Calculated properties

(11-20)-oriented ordered Sc0.5Al0.5N surface [P3m1], 8.3 Å film
functional: PBEsol
E_vac − E_CBM: 2.18 eV

rutile TiO2 [P42/mnm], (100) surface, 6.9 Å film
functional: PBEsol
E_vac − E_CBM: 5.69 eV
lab value: TiO2 (rutile, P42/mnm): electron affinity 3.9 eV (approximate)

(11-20)-oriented ordered Sn0.25Si0.25Ge0.5 surface [R3m], 6.2 Å film, hydrogen-capped
functional: r²SCAN
E_vac − E_CBM: 3.24 eV

(11-20)-oriented N-phase sodium niobium oxide surface, 8.2 Å film
functional: PBE0@PBE
E_vac − E_CBM: 3.27 eV

(100)-oriented matlockite-type SrFBr surface [P4/nmm], 8.4 Å film
functional: PBEsol
E_vac − E_CBM: 1.63 eV

(10-10)-oriented hexagonal cadmium sulphide surface, 7.2 Å film
functional: PBEsol
E_vac − E_CBM: 4.37 eV
lab value: CdS (P63mc): electron affinity 4.5 eV

GaScO3 [P3m1], sheet, 1 layer
functional: PBE+D3(BJ)
remark: doubtful
E_vac − E_CBM: 4.59 eV

ordered In0.75Ga0.25S, 2D sheet
functional: PBEsol
remark: doubtful
E_vac − E_CBM: 4.52 eV

(11-20)-oriented Be3ZnS2Te2 surface [R3m], 9.6 Å film
functional: r²SCAN
E_vac − E_CBM: 3.43 eV

Sn3SSe5 [R3], 2D sheet, 2 layers
functional: PBE+D3(BJ)
remark: doubtful
E_vac − E_CBM: 5.20 eV

Tl2Ti2AsPSe10 [Cm], 2D sheet, 1 layer
functional: rev-vdW-DF2
E_vac − E_CBM: 4.92 eV

(11-20)-oriented CuPt-ordered In0.5Ga0.5P surface [R3m], 6.0 Å film
functional: HSE06@PBE
E_vac − E_CBM: 4.52 eV

(110)-oriented ordered Sc0.8Al0.2N surface [I4/mmm], 4.4 Å film
functional: r²SCAN
E_vac − E_CBM: 2.36 eV

Mo3S4SeTe [Cm], 2D sheet, 2 layers
functional: optB86b-vdW
remark: doubtful
E_vac − E_CBM: 3.97 eV

(111)-oriented antifluorite potassium sulphide surface, 8.3 Å film
functional: HSE06@PBE
E_vac − E_CBM: 0.97 eV

(100)-oriented In3PAsSb surface [Imm2], 4.4 Å film
functional: r²SCAN
E_vac − E_CBM: 3.69 eV

(11-20)-oriented CuPt-ordered InAs0.5Sb0.5 surface, 9.1 Å film
functional: revPBE
E_vac − E_CBM: 3.93 eV

(010)-oriented LiLa2TaO6 surface [P21/c], 11.5 Å film
functional: HSE06@PBE
E_vac − E_CBM: 1.54 eV

(11-20)-oriented B2AlAsSb2 surface [P3m1], 3.8 Å film
functional: HSE06+D3(BJ)
E_vac − E_CBM: 3.78 eV

(110)-oriented ordered InTe0.5S0.5 surface [Pmn21], 7.8 Å film
functional: PBE
E_vac − E_CBM: 4.61 eV

(110)-oriented PbSnS2 surface [Pmc21], 14.8 Å film
functional: PBE
E_vac − E_CBM: 3.54 eV

Al6Te2SSe3, sheet
functional: PBEsol
remark: doubtful
E_vac − E_CBM: 3.78 eV

matlockite-type BaFI [P4/nmm], (100) surface, 11.5 Å film
functional: PBEsol
E_vac − E_CBM: 1.49 eV

(110)-oriented cubic boron nitride surface, 5.1 Å film
functional: PW91
E_vac − E_CBM: 3.94 eV
lab value: BN (cubic, F-43m): electron affinity -0.3 eV

potassium chloride (KCl), slab cut parallel to the (110) plane, about 9 Å thick, with Cs for the outermost K
functional: HSE06@PBE
E_vac − E_CBM: 0.74 eV

(11-20)-oriented HfSiC2 surface [R3m], 6.6 Å film
functional: PBEsol
E_vac − E_CBM: 2.99 eV

(110)-oriented half-Heusler ZrCoBi surface, 8.7 Å film
functional: PBEsol
E_vac − E_CBM: 3.86 eV

Ca3S2Se [P-6m2], (11-20) surface, 6.0 Å film
functional: PBEsol
E_vac − E_CBM: 2.53 eV

ε-gallium(II) selenide, 2D sheet, 1 layer
functional: PBE+D3(BJ)
E_vac − E_CBM: 3.80 eV
lab value: GaSe (phase not stated): electron affinity 3.35 eV

(100)-oriented rutile germania surface [P42/mnm], 6.7 Å film
functional: r²SCAN
E_vac − E_CBM: 6.25 eV

WSSe [C2/m], 2D sheet, 2 layers
functional: LDA
E_vac − E_CBM: 4.12 eV

orthorhombic ZnSb [Pbca], (010) surface, 3.8 Å film
functional: PBEsol
E_vac − E_CBM: 3.72 eV